Computed values

We ran PBEsol with spin–orbit coupling + Landauer transport on C at the coherent twin boundary of a Σ3 (111)[1-10] symmetric tilt bicrystal of fcc Ir (interstitial, 3.12 solute atoms/nm²) (remark: the same calculation in r2SCAN missed its lab check on pure metals' clean boundaries; the solute hardly binds there; the solute's site lies off the boundary plane; may not be converged) and found that its change in specific resistance relative to the clean grain boundary is 0.106 fΩ m², its AR is 0.243 fΩ m², its R̄ is 30.6 % and its areal Landauer conductance is 1.258 ×10¹⁵ S/m².

When B at the Σ17 (410)[001] symmetric tilt grain boundary in fcc Cu (interstitial, 3.79 solute atoms/nm²) is calculated with r2SCAN + Landauer transport (remark: this method missed its lab check on pure metals' clean boundaries; may not be converged), the change in specific resistance relative to the clean grain boundary is 0.179 fΩ m², the AR is 0.308 fΩ m², the R̄ is 25.9 % and the areal Landauer conductance is 0.8414 ×10¹⁵ S/m².

We ran LAK + Landauer transport on interstitial H at the Σ5 (310)[001] symmetric tilt grain boundary in θ-CuAl2 (boundary loaded with 2.2 solute atoms per nm²) (remark: the same calculation in r2SCAN missed its lab check on pure metals' clean boundaries; may include another fault beside the boundary; the solute hardly binds there; the solute's site lies off the boundary plane; may not be converged) and found that its change in specific resistance relative to the clean grain boundary is 0.075 fΩ m², its AR is 0.599 fΩ m², its R̄ is 35.2 % and its areal Landauer conductance is 0.5881 ×10¹⁵ S/m².

When substitutional W on the Ni site of the Σ9(221)[1-10] symmetric tilt grain boundary in CsCl-type NiAl (boundary loaded with 1.35 solute atoms per nm²) is calculated with LAK + Landauer transport (remark: the same calculation in r2SCAN missed its lab check on pure metals' clean boundaries; a lower structure may exist; may not be converged), the change in specific resistance relative to the clean grain boundary is 0.1 fΩ m², the AR is 1.28 fΩ m², the R̄ is 57.6 % and the areal Landauer conductance is 0.4491 ×10¹⁵ S/m².

We ran LAK + Landauer transport on C interstitial at the asymmetric Σ27 (1 -4 1)/(-11 -4 5) grain boundary in bcc W (θ = 35.4°) (77 sites prescreened with a machine-learned potential, this one at rank 70 from the most stable, 0.78 solute atoms per square nanometre) (remark: the same calculation in r2SCAN missed its lab check on pure metals' clean boundaries) and found that its change in specific resistance relative to the clean grain boundary is 0.056 fΩ m², its AR is 1.71 fΩ m², its mean electron reflectance with the (1 -4 1) grain as the incident side is 57.0 %, its mean electron reflectance with the (-11 -4 5) grain as the incident side is 55.4 % and its areal Landauer conductance is 0.3282 ×10¹⁵ S/m².

We ran LAK + Landauer transport on W substituting for Al at the Σ11 (113)[1-10] symmetric tilt grain boundary in L12 Al3Sc (0.9 solute atoms per nm²) (remark: the same calculation in r2SCAN missed its lab check on pure metals' clean boundaries; may not be converged) and found that its change in specific resistance relative to the clean grain boundary is -0.11 fΩ m², its AR is 1.67 fΩ m², its R̄ is 48.8 % and its areal Landauer conductance is 0.2922 ×10¹⁵ S/m².

We ran r2SCAN + Landauer transport on the Sc impurity in a Σ13 [-111](431) symmetric tilt boundary of BCC Mo (on Mo sites, solute coverage 3.95 atoms/nm²) (remark: this method missed its lab check on pure metals' clean boundaries; may not be converged) and found that its change in specific resistance relative to the clean grain boundary is 0.098 fΩ m², its AR is 0.908 fΩ m², its R̄ is 51.8 % and its areal Landauer conductance is 0.5701 ×10¹⁵ S/m².

When Sn at the Σ9 (221)[1-10] symmetric tilt grain boundary in fcc Rh (on Rh sites, solute coverage 4.62 atoms/nm²) is calculated with PBEsol + Landauer transport (remark: the same calculation in r2SCAN missed its lab check on pure metals' clean boundaries; may not be converged), the change in specific resistance relative to the clean grain boundary is 0.216 fΩ m², the AR is 0.623 fΩ m², the R̄ is 58.3 % and the areal Landauer conductance is 0.9353 ×10¹⁵ S/m².